AlGa3N4 (space group I-42m) by DFT-r2SCAN => volume 11.1 Å³ per atom
Na2InScS4 (space group P-3m1) by DFT-r2SCAN => volume 20.8 Å³ per atom